DFT results

At the r²SCAN level, a Ga atom (bonded to 4 O; 3.43 Å from the defect) at an O vacancy (charge +2; the missing O was bonded to 2 Ga and 1 Zn; nearest metals Ga at 2.3 Å, Zn at 2.7 Å, Ga at 3.2 Å, Ga at 3.4 Å and Zn at 3.5 Å) in amorphous oxide with a metal composition of In:Ga:Zn = 1:3:2 (remark: not checked against measurements; a learned potential made the glass; without the cell's charged background, about 0.2 eV higher per unit of positive charge; with the core hole its sign may differ) shows an initial-state Ga 1s binding-energy shift (relative to its element's mean in the defect-free film) of -0.04 eV and an initial-state Ga 1s binding-energy shift (relative to the same atom without the defect) of 0.05 eV. According to HSE06, substitutional Gd on the Si site in low quartz (SiO2) (remark: the carriers may be the host's own; a charge may not be stable; the host's gap may be too narrow; not checked against measurements; 4f levels left out) has a transition level above valence band (+3/+1) of 0.41 eV and a transition level below conduction band (+3/+1) of 7.41 eV. At the PBEsol level, rutile-structured TiO2 with Ti-site co-substitution of 1 La and 1 Sb per 8-f.u. supercell (lowest-energy configuration found, relaxed to zero stress, space group C2, ideal rutile axes with a ≤ b, single domain at 0 K and constant strain) (remark: the same calculation in r2SCAN+rVV10 missed its lab check; the rutile cell is partly reconstructed; functionals give different forms of the rutile cell; the cell is polar, so this may be a frozen ferroelectric's response; undoped rutile TiO2 comes out much too soft) shows a lowest principal static permittivity of 20.6, a middle principal static permittivity of 38.4 and a highest principal static permittivity of 51.1. According to rev-vdW-DF2, TiF3(ads) → TiF2(ads) + F(ads) on TiSi2(111) (C54 phase, Si termination, Si precoverage 8.8 nm⁻²) (slab cell with a surface area of 1.36 nm²) (remark: this method puts whole depositions too far uphill) has a reaction energy (each species adsorbed separately) of -0.12 eV. According to a collision-limit estimate on r2SCAN-D4//PBE0-D3(BJ), the gas-phase reaction AsH2I → AsH2 + I (remark: not checked against measurements) has a log10 of an upper bound on the high-pressure rate constant in s⁻¹ (200 °C) of -5.9, a log10 of an upper bound on the high-pressure rate constant in s⁻¹ (300 °C) of -2.2 and a log10 of an upper bound on the high-pressure rate constant in s⁻¹ (400 °C) of 0.5. At the r2SCAN-D4/SMD//B3LYP-D4 level, OH⁻ attack on a Ga(OH)2(H2O)-AsH2 cluster representing GaAs with Ga–As bond rupture in aqueous medium (no further explicit waters, etchant at 1 mol/L, hydrolysis) (remark: this method missed its lab check; the metal has fewer neighbors than in many solids, so may react far more easily than its film; the metal may hold too few waters; with so few waters the separated reactants lie too high, so the etchant seems too reactive; ωB97M-V's barriers on metals are below measured ones) shows a Gibbs energy barrier at 25 °C (largest rise from the reactants or any minimum reached first) of 89.1 kJ/mol and a log10 of the Eyring rate per bond in s⁻¹ (25 °C, 1 mol/L of etchant) of -2.8. At the a collision-limit estimate on CCSD(T)//PBE0-D3(BJ) level, the gas-phase reaction [InCl2(OtBu)]2 → 2 InCl2(OtBu) (remark: not checked against measurements) shows a log10 of an upper bound on the high-pressure rate constant in s⁻¹ (200 °C) of -8.5, a log10 of an upper bound on the high-pressure rate constant in s⁻¹ (300 °C) of -3.3 and a log10 of an upper bound on the high-pressure rate constant in s⁻¹ (400 °C) of 0.3. At the HSE06 level, substitutional Cr on the Ga site in InGaZnO4 in P2/m, monoclinic (Ga and Zn ordered in rows, charge 0, spin 3/2, about Cs symmetry, nucleus: Ga with 5 O at 1.86 to 2.20 Å, 3.36 Å from the atom with the most spin, mean of 2 alike) (remark: the isotropic part lacks core polarization) shows a principal ⁶⁹Ga hyperfine value (smallest in size) of 23.3 MHz, a principal ⁶⁹Ga hyperfine value (middle in size) of 23.8 MHz and a principal ⁶⁹Ga hyperfine value (largest in size) of 26.4 MHz. At the optB88-vdW//rev-vdW-DF2 level, the reaction CH3CH(CH3)NC(CH3)N* → CH3CH(CH3)NCCH3* + N* on Al-terminated θ-CuAl2(001) (remark: not checked against measurements) shows a reaction energy (each species adsorbed separately) of -0.04 eV. At the r2SCAN+rVV10//rev-vdW-DF2 level, the (102) surface of Rh2Si in Pnma (outer planes as cut: Rh/Si/Si2/Si at depths of 0.0/0.2/0.4/0.6 Å, axes: 5.5 × 3.9 × 7.4 Å) (remark: not checked against measurements) shows a work function of 4.9 eV. According to ωB97M-V/SMD//B3LYP-D4 with no outer waters, the aqueous equilibrium [Ti(OH)4(H2O)2] + C4H4O4 ⇌ [TiO(C4H2O4)(H2O)3] + 2 H2O (ligand, in any protonation state: maleate) (remark: not checked against measurements, and ωB97M-V/SMD's mean absolute error on binding constants is 8.1 log units) has a log10 of the equilibrium constant at 25 °C of 7.1 and a standard Gibbs energy of reaction at 25 °C of -40.4 kJ/mol. According to scalar-relativistic LDA, the O–Ba pair (neutral atoms, isolated) (lowest-energy state found, zero impact parameter, as a function of c.m. collision energy) (remark: not checked against measurements) has a distance of closest approach (at 1 eV) of 1.390 Å, a distance of closest approach (at 3 eV) of 1.353 Å, a distance of closest approach (at 10 eV) of 1.261 Å, a distance of closest approach (at 30 eV) of 1.119 Å, a distance of closest approach (at 100 eV) of 0.917 Å and a distance of closest approach (at 300 eV) of 0.699 Å. At the harmonic transition-state theory on RPBE//rev-vdW-DF2 level, the step in which adsorbed CH3C(N)CH2O and adsorbed O react to give adsorbed CH3C(N)CHO and adsorbed OH on Cu(111) shows a log10 of the forward rate constant in s⁻¹ (200 °C, per site at unit coverages) of 6.0, a log10 of the forward rate constant in s⁻¹ (300 °C, per site at unit coverages) of 7.1, a log10 of the forward rate constant in s⁻¹ (400 °C, per site at unit coverages) of 7.9 and a log10 of the backward rate constant in s⁻¹ (300 °C, per site at unit coverages) of 2.2. At the r2SCAN-D4//ωB97X-D3(BJ) level, the gas-phase ion-pair formation e⁻ + (CH2SiH2)3 → C3H11Si3⁺ (SMILES [CH]1[SiH2]C[SiH2]C[SiH2]1) (rearranged) + H⁻ + e⁻ (parent molecule: 1,3,5-trisilacyclohexane) (remark: not checked against measurements) shows a thermochemical threshold energy at 0 K of 9.27 eV. According to PBEsol, Hf0.5Zr0.5O2:Cd (Pca2₁, 9.38% cation-site substitution, 4.69% of O sites vacant for charge balance) (fully relaxed, one Zr15Hf14Cd3O61 special quasirandom structure (SQS), single-domain, x_1 along the long axis and x_3 along P, with P referenced to fluorite) (remark: not checked against measurements; the polar phase is strongly distorted; a more distorted form of the stress-free polar phase is lower) has a piezoelectric constant e31 of 0.54 C/m², a piezoelectric constant e32 of -0.55 C/m², a piezoelectric constant e15 of 0.45 C/m² and a piezoelectric constant e24 of 1.21 C/m². According to ωB97M-V/C-PCM//B3LYP-D4, the aqueous cleavage of the Si-N bond of Si(NH2)3-NHSiH3 (a cluster model of silicon nitride) by water (helped by NH3) (3 further explicit waters, etchant at 1 mol/L, associative path) (remark: this method missed its lab check; the change with temperature is unreliable; ωB97M-V's Si-N barriers are far below those from measured etch rates) has a log10 of the Eyring rate per bond in s⁻¹ (80 °C, 1 mol/L of etchant) of -1.9.